DFT results

crystal  system  method  remark  result
Ti_Hf near the a-HfO2/a-SiO2 interface  site in the amorphous HfO2 film, 0.4 Å off interface 2, CN = 7 (O)  hybrid DFT (HSE06)  one site in one model; a metastable level; the glass itself may hold the carrier; includes a wider rearrangement of the stack; not converged with the cell's size; this method missed its lab check  (-2/-3) charge transition level above the VBM of amorphous HfO2 4.66 eV; (-2/-3) charge transition level below the CBM of amorphous HfO2 0.90 eV; (-2/-3) charge transition level above the VBM of amorphous SiO2 5.13 eV; (-2/-3) charge transition level below the CBM of amorphous SiO2 2.35 eV
oxygen vacancy near the a-HfO2/a-Al2O3 interface  site in the amorphous HfO2 film, 5.2 Å off interface 2, CN = 4 (Hf)  HISS  one site in one model; the glass itself may hold the carrier; the same calculation in HSE06 missed its lab check  (0/-1) charge transition level above the VBM of amorphous HfO2 5.50 eV; (-1/-2) charge transition level above the VBM of amorphous HfO2 5.84 eV
S vacancy near the interface of amorphous HfO2 on single-layer MoS2  monolayer MoS2 side of interface 2, 1.5 Å in, site with 3 Mo neighbours  HSE06+D3(BJ)  one site in one model; a broken-symmetry spin state; this method missed its lab check  (-1/-2) charge transition level above the VBM of amorphous HfO2 2.90 eV; (-1/-2) charge transition level below the CBM of amorphous HfO2 2.65 eV
H interstitial near the amorphous HfO2/monolayer WS2 interface  0.4 Å into the monolayer WS2 from interface 2, bonded to 1 O at charge +1, bonded to 1 Hf at charge -1  HSE06+D3(BJ)  one site in one model; one charge is only metastable; this method missed its lab check  (+1/-1) charge transition level above the VBM of amorphous HfO2 3.94 eV; (+1/-1) charge transition level below the CBM of amorphous HfO2 1.61 eV